DFT results

hybrid DFT (HSE06) predicts that monoclinic Hg₄Zn₃STe₆ in Cm has a mean distance from Zn to its 4 nearest neighbours of 2.638 Å.

DFT (r2SCAN) predicts that monoclinic HgZn₃Se₄ in Cm has a mean distance from Zn to its 4 nearest neighbours of 2.473 Å and a mean distance from Hg to its 4 nearest neighbours of 2.631 Å.